{"compound": "CaInAs", "space_group": "P63/mmc", "method": "LDA", "ΔHf [eV/atom]": -0.5}
{"compound": "Al3Cu2", "space_group": "P-3m1", "method": "PBEsol", "remark": "doubtful: it includes the strain energy of another functional's geometry", "ΔHf [eV/atom]": -0.2}